β-Ga2O3, Fe on the Ga site adjacent to the H interstitial, Ga sublattice position coordinated by 6 O atoms, mean separation 2.00 Å, total spin magnetization 4 μB (charge state +2), 5 μB (charge state +1); hybrid DFT (HSE06) (remark: the pair isn't bound at some charges; the host also self-traps holes; from an extrapolated curve; such barriers missed their lab check, and real ones can be far lower); Marcus barrier for hole capture in charge state +1: 0.14 eV
4H-SiC, Be on the Si site adjacent to Mg on the Si site, kk configuration on Si sites, total magnetic moment 0 μ_B for q = -2 and 1 μ_B for q = -3, metastable configuration for q = -3; HISS (remark: the spin is unsure; a lower electronic state was found; the pair isn't bound at some charges; other motions may carry the capture; such barriers missed their lab check, and real ones can be far lower); Marcus barrier for hole capture in charge state -3: 0.24 eV